DFT-PBEsol predicts that a (001) film of IrCo (about 9 Å thick ({311} on the underlying cubic axes), with Al for the outermost Ir) (remark: doubtful) has a density of states within about 0.2 eV of the Fermi level of 1.123 states/eV per atom.

MACE-MPA-0 (machine-learned potential) predicts that ScYO3(11-20) (P3m1) (7.1 Å slab) has a surface energy of 1.21 J/m².

PET-MAD-S 1.6 (machine-learned potential) gives GaLiCs2HF5 (Cm) a volume of 16.9 Å³ per atom.

DFT-PBE gives zinc blende SiGe(110) (F-43m) (H-passivated thin film, t = 4.0 Å) a distance between the film's outermost nuclei other than H of 1.920 Å and a shortest distance between two atoms other than H of 2.397 Å.